DFT results

At the r2SCAN+rVV10 level, a Mn substitutional on Cd in greenockite (cadmium(II) sulfide) shows a distance from the Mn atom to its nearest neighbour, S (charge +1) of 2.34 Å and a displacement of the Mn atom from the lattice site (charge +1) of 0.01 Å.
At the r2SCAN+rVV10 level, a Mn substitutional on Hf in 1T-hafnium disulphide (P-3m1, No. 164) shows a distance from the Mn atom to its nearest neighbour, S (charge 0) of 2.39 Å, a displacement of the Mn atom from the lattice site (charge 0) of 0.01 Å, a distance from the Mn atom to its nearest neighbour, S (charge -1) of 2.38 Å and a displacement of the Mn atom from the lattice site (charge -1) of 0.00 Å.